Simulation summary

lanthanum stannate pyrochlore was studied in HSE, where its calculated VBM–CBM gap equals 4.40 eV. When it is measured, the optical gap is 3.93 eV (cubic, hydrothermal powder, 13 nm crystallites, from absorption edge, UV-vis diffuse reflectance). Within GGA-PBEsol, YTi2Ga4 in I4/mmm is found to have a formation energy per atom of -0.59 eV atom⁻¹. GaCrTeO6 in P4_2nm, no. 102 was studied in r²SCAN+rVV10, without spin-orbit coupling, averaged at 300 K, over all directions, where its direction-averaged hole mass equals 5.83 mₑ. The (001) surface of BaPtSn3 in I4mm was studied in RPBE, where its E_ads(H) from RPBE equals -0.10 eV.